{"compound": "Ce-doped BaTiO3 perovskite (1 Ce replacing Ti per 8 f.u.)", "system": "R3m, fully optimized at zero pressure, pseudocubic axes ordered a ≤ b ≤ c, single-domain fixed-cell response at 0 K", "method": "LDA", "remark": "the same calculation in r2SCAN+rVV10 missed its lab check; the cell is polar, so this may be a frozen ferroelectric's response", "effective dielectric constant along the c axis over a ±1 MV/cm field range": 42.6, "field-induced polarization at 1 MV/cm along c (stiffer field polarity) [μC cm⁻²]": 3.10, "electrostatic energy density stored under a c-axis field of 1 MV/cm in the stiffer sense [J/cm³]": 1.51, "induced polarization at 1 MV/cm in the softer direction along the c axis [μC cm⁻²]": 4.27, "stored energy density at 1 MV/cm along c (softer field polarity) [J/cm³]": 2.35}